Computed values

[DFT-HSE06] ThTeF2 in No. 59, uniaxial ε_[001] = -2.4%, ε_⊥ = 0: nearest-neighbor distance averaged over all atoms = 2.630 Å, minimum first-shell distance around Te = 3.198 Å, maximum distance from Te to its first-shell neighbors = 3.708 Å
[DFT (LDA)] CsCl-type AlRu, +4.5% shear, axes [001] and [110]: DOS within ~0.2 eV of E_F = 0.754 states/eV per atom, average band velocity magnitude at E_F = 5.763 10⁵ m/s, strain-induced change in total energy = 11.50 meV/atom, τ = 6.331 GPa